PW91 predicts that a sheet of WS2 has an E_vac − E_VBM of 5.79 eV.
PET-MAD-S 1.6 (machine-learned potential) gives Mg2La [Cmcm] an E_form of -0.04 eV atom⁻¹.
GGA-PBE predicts that TaNbTe8 [P422] has an incompressibility of 33 GPa.
HSE06 hybrid DFT gives ZnS [P63/mmc] a calculated direct gap E_g,dir of 2.930 eV. In the lab, ZnS (sphalerite, F-43m) shows a band gap of 3.6 eV (at Γ).
DFT-LDA gives η-Hf3N2 [#166] a V/N of 13.3 Å^3/atom.
GGA-PBEsol predicts that NbMoN2 [#187] (+2% biaxial strain in the (0001) plane) has an electronic density of states near the Fermi level (within about 0.2 eV) of 0.448 states/eV per atom, a ⟨v_F⟩ of 4.025 10⁵ m/s, a total energy per atom referenced to zero strain of 17.08 meV atom⁻¹ and a mean biaxial stress (tension positive) of 13.24 GPa.
PBE+D3(BJ) predicts that NbW2MoSe8 [#44] (remark: doubtful) has an electronic density of states near the Fermi level (within about 0.4 eV) of 0.283 states/eV per atom.
PBE0@PBE predicts that hafnium orthosilicate (HfSiO4) [#51] has a calculated direct gap E_g,dir of 6.725 eV.